Computed values

When YAu₄Ag in F-43m, No. 216 is calculated with PBEsol, the mean density of states in a window of roughly ±0.4 eV centred on E_F is 0.478 states/eV per atom. When MgZnHf2O6 in R3 is calculated with r²SCAN, the atomic volume is 11.4 Å³/atom. We ran PET-OMat-S (machine-learned potential) on HfTa₂WO₈ in P-1, No. 2 (remark: doubtful: it relaxed to a cell whose proportions differ from the given one's by over 8%) and found that its modulus of rigidity (Hill average) is 81.89 GPa, its Hill Young's modulus E_H is 216.9 GPa and its ω_max(Γ) of the simulation cell is 691.0 1/cm. We ran PBEsol on Pd(Pt) in CuAu-type NiPt (on 1 of 16 sublattice sites) and found that its lattice parameter along the a axis is 2.681 Å, its lattice parameter c is 3.564 Å, its mean dopant-site bond length (CN = 12) is 2.630 Å and its lattice volume change on a per-atom basis is -0.125 %. We ran PBE on the (100) surface of ZrSiSe in P4/nmm (5.4 Å film) and found that its electron work function is 4.43 eV. We ran HSE06 on beta-germanium nitride(0001) surface (6.2 Å thick film) and found that its ionization energy is 7.01 eV. When ordered In₀.₁₂₅Ga₀.₈₇₅Se in Pm, No. 6 is calculated with PBE+D3(BJ), the lattice parameter along the a axis is 6.601 Å, the b lattice parameter is 3.809 Å, the lattice parameter c is 15.98 Å and the conventional unit-cell parameter β is 90.06 deg. When C₂Si₃ in Cm, No. 8 is calculated with PBE, the atomic volume is 11.9 Å³/atom. We ran PBEsol on the (001) surface of AgFeAs in P4/nmm (6.0 Å film) (remark: doubtful) and found that its electron work function is 3.65 eV. When CaMgF₄ in Cmmm, No. 65 is calculated with PBE+D3(BJ), the calculated largest spacing between adjacent energy levels near the Fermi level is 6.670 eV and the calculated E_gap (HOMO-LUMO) is 6.670 eV. We ran PBEsol on neutral V(Ge) in GeTiO₄ in F-43m, No. 216 (24-site supercell) and found that its mean radial shift ⟨Δr⟩ of the defect's first neighbours (negative if inward) is -0.061 Å and its largest host-atom relaxation distance is 0.061 Å. We ran SevenNet-l3i5 (machine-learned potential) on neutral V(Ru) (next to 8 Al, 1 Pt and 5 Ru) in Ru₂Pt₂NiAl₅ in P4mm, No. 99 (pure-element reservoirs, 40-atom supercell) and found that its E_form is 1.31 eV.